aqueous cleavage of the Si-H bond of Si(OSiH3)(SiH3)(OH)-H (a cluster model of silicon with oxygen) by water, microsolvated by 3 additional waters, in pure water, associative channel by B3LYP-D4/C-PCM (remark: this method missed its lab check) → Gibbs energy change at 25 °C on going from the structure at the foot of the ωB97M-V barrier to the one at its top 99.6 kJ mol⁻¹
aqueous-phase Ga–O bond scission in the Ga<sub>2</sub>O<sub>3</sub> cluster model Ga(OH)<sub>2</sub>(H<sub>2</sub>O)-OGa(OH)<sub>2</sub>(H<sub>2</sub>O) by CH3COOH, pathway with the entering group first bound to the metal, at 1 M etchant with 3 more explicit waters by B3LYP-D4/C-PCM (remark: this method missed its lab check; the metal has fewer neighbors than in many solids, so may react far more easily than its film; the metal may hold too few waters; ωB97M-V's barriers on metals are below measured ones; forms with a further bridge, which can be much lower, were left out) → Gibbs energy change at 25 °C on going from the structure at the foot of the ωB97M-V barrier to the one at its top 38.0 kJ mol⁻¹
aqueous cleavage of the Sn-O bond of Sn(OH)3-OSn(OH)2CH3 (a cluster model of a tin-oxo resist) by HF with H3O⁺, 3 additional explicit water molecules, 1 M preassociated etchant, incoming ligand binds to the metal first by B3LYP-D4/C-PCM (remark: this method missed its lab check; the metal has fewer neighbors than in many solids, so may react far more easily than its film; the metal may hold too few waters; ωB97M-V's barriers on metals are below measured ones; forms with a further bridge, which can be much lower, were left out) → Gibbs energy change at 25 °C on going from the structure at the foot of the ωB97M-V barrier to the one at its top 41.8 kJ mol⁻¹
aqueous cleavage of the Si-O bond of Si(CH3)3-OSi(OH)3 (a cluster model of a silylated oxide or low-k film) by H3PO4 with H3O⁺, 3 extra explicit H2O, [preassociated etchant] = 1 M, direct route, no adduct by B3LYP-D4/C-PCM (remark: this method missed its lab check) → Gibbs energy change at 25 °C on going from the structure at the foot of the ωB97M-V barrier to the one at its top 99.5 kJ mol⁻¹
aqueous Ga-N bond-breaking reaction between H<sub>3</sub>PO<sub>4</sub> and the [Ga(OH)<sub>3</sub>-NH<sub>2</sub>]⁻ cluster model of GaN in caustic solution, pathway with the entering group first bound to the metal, at 1 M etchant with 3 more explicit waters by B3LYP-D4/C-PCM (remark: this method missed its lab check; the metal has fewer neighbors than in many solids, so may react far more easily than its film; the metal may hold too few waters; ωB97M-V's barriers on metals are below measured ones) → Gibbs energy change at 25 °C on going from the structure at the foot of the ωB97M-V barrier to the one at its top 44.7 kJ mol⁻¹
HF-induced Si–N scission of Si(OSiH<sub>3</sub>)<sub>2</sub>(OH)-NHSiH<sub>3</sub> (SiON cluster model) in water, 3 added explicit waters, c(etchant) = 1 mol/L, along the associative path by B3LYP-D4/C-PCM (remark: this method missed its lab check; ωB97M-V's Si-N barriers are far below those from measured etch rates) → Gibbs energy change at 25 °C on going from the structure at the foot of the ωB97M-V barrier to the one at its top 61.4 kJ mol⁻¹
NH<sub>2</sub>O⁻-induced splitting of the Si–N bond of the water-solvated silicon nitride cluster Si(NH<sub>2</sub>)<sub>2</sub>(OH)-NHSiH<sub>3</sub>, 3 added explicit waters, c(etchant) = 1 mol/L, along the associative path by B3LYP-D4/C-PCM (remark: this method missed its lab check; ωB97M-V's Si-N barriers are far below those from measured etch rates) → Gibbs energy change at 25 °C on going from the structure at the foot of the ωB97M-V barrier to the one at its top 78.2 kJ mol⁻¹
aqueous Nb–N bond cleavage by HF and H3O⁺ in the NbO(OH)2-NHNbO(OH)2 cluster model of an oxidized niobium nitride surface, 3 further explicit waters, etchant at 1 mol/L, its parts already together, a path on which the metal first binds the new group by B3LYP-D4/C-PCM (remark: this method missed its lab check; the metal has fewer neighbors than in many solids, so may react far more easily than its film; the metal may hold too few waters; ωB97M-V's barriers on metals are below measured ones; forms with a further bridge, which can be much lower, were left out) → Gibbs energy change at 25 °C on going from the structure at the foot of the ωB97M-V barrier to the one at its top 36.6 kJ mol⁻¹
aqueous cleavage of the Si-O bond of SiF2-O in the ring SiF2O(SiH2O)4 (a cluster model of SiO2) by HF, 3 added explicit waters, c(etchant) = 1 mol/L, along the associative path by B3LYP-D4/C-PCM (remark: this method missed its lab check) → Gibbs energy change at 25 °C on going from the structure at the foot of the ωB97M-V barrier to the one at its top 55.2 kJ mol⁻¹
HF-assisted reaction of H2O with Si(OSiH<sub>3</sub>)<sub>3</sub>-F (a fluorinated SiO<sub>2</sub> model cluster) that breaks the Si-F bond in aqueous solution, 3 added explicit waters, c(etchant) = 1 mol/L, along the associative path by B3LYP-D4/C-PCM (remark: this method missed its lab check) → Gibbs energy change at 25 °C on going from the structure at the foot of the ωB97M-V barrier to the one at its top 84.5 kJ mol⁻¹
Si nitride Si-N scission by H<sub>3</sub>PO<sub>4</sub> (Si(NH<sub>2</sub>)<sub>2</sub>F-NH<sub>2</sub> cluster, aqueous phase), 3 added explicit waters, c(etchant) = 1 mol/L, along the associative path by B3LYP-D4/C-PCM (remark: this method missed its lab check; ωB97M-V's Si-N barriers are far below those from measured etch rates) → Gibbs energy change at 25 °C on going from the structure at the foot of the ωB97M-V barrier to the one at its top 44.3 kJ mol⁻¹
aqueous cleavage of the Si-O bond of Si(OH)3-OCH3 (a cluster model of deposited SiO2) by F⁻, 3 added explicit waters, c(etchant) = 1 mol/L, along the associative path by B3LYP-D4/C-PCM (remark: this method missed its lab check) → Gibbs energy change at 25 °C on going from the structure at the foot of the ωB97M-V barrier to the one at its top 78.8 kJ mol⁻¹